ordered AlP$_{0.75}$As$_{0.25}$ [Amm2] by DFT (PBE) → a-axis length 3.933 Å, b-axis lattice constant 7.866 Å, lattice parameter c 11.11 Å
ordered Sb$_{2}$Se$_{1.5}$Te$_{1.5}$ [Cm], 2D sheet, 2 ML by r2SCAN+rVV10 (remark: doubtful) → CBM depth below vacuum 4.33 eV
GaAl$_{5}$As$_{2}$P$_{4}$ [Cm] by DFT-LDA (remark: doubtful: it includes the strain energy of another functional's geometry) → alloy formation enthalpy from the C2/m parent compounds GaAl$_{5}$As$_{6}$ and GaAl$_{5}$P$_{6}$ 6.069 meV per atom
ordered AlAs$_{0.5}$P$_{0.5}$ [P-4m2], neutral Al$_\text{As}$, supercell size: 32 atoms by DFT (PBEsol) (remark: doubtful: the moment doesn't fit the electron count, so bands are partly filled on this k-mesh) → total spin moment per cell 1.689 Bohr magnetons, highest spin moment of any atom 0.139 Bohr magnetons
SnGe7 [Pmm2] by DFT-LDA → calculated highest occupied to lowest unoccupied eigenvalue gap 0.000 eV
(11-20)-oriented ordered Mg$_{0.5}$Zn$_{0.5}$O surface [R3m], film thickness 4.8 Å by BLYP (remark: doubtful: it includes the strain energy of another functional's geometry) → specific surface energy 1.08 J m⁻²
ScInO$_{3}$ [R32] by MACE-MPA-0 (machine-learned potential) → elastic stiffness constant C$_{44}$ 68.10 GPa, Voigt-Reuss-Hill Poisson ratio ν$_{VRH}$ 0.313, longitudinal wave speed c$_{L}$ in a polycrystal 6.789 km/s, transverse acoustic velocity v$_{T}$ in polycrystalline form 3.544 km/s, θ$_{D}$ from the mean sound velocity 506.7 K
MgSiN$_{2}$ [P3m1] by DFT (PBE) → calculated band gap 1.33 eV [measured: MgSiN2 (Pna21): band gap = 5.6 eV (X-ray emission and absorption)]
(100)-oriented BaCu$_{2}$S$_{2}$ surface [I4/mmm], film thickness 7.7 Å by PET-MAD-S 1.6 (machine-learned potential) → specific surface energy 0.76 J m⁻²
Mg3ZnO4 [R-3m], (11-20) surface, 4.5 Å film by HSEsol → calculated band gap 2.10 eV
(11-20)-oriented MnPdTe$_{2}$ surface [P-3m1], film thickness 6.2 Å by DFT (PBEsol) → avg. NN distance r$_{NN}$ 2.642 Å, slab thickness between the outermost nuclei 4.213 Å, minimum distance between any two atoms 2.627 Å
Pb2ZrTiO6 [Pmm2], Bi substituting for Pb, 25% Bi by DFT (PBE) → total spin moment per cell 0.957 Bohr magnetons, highest spin moment of any atom 0.396 Bohr magnetons